First-principles data

compound	symmetry	system	functional	surface formation energy [J/m^2]
Mn₃Ni₆InGa₂ (101̄0) surface	P3̄m1	film 10.8 angstroms in thickness	GGA-PBE	1.67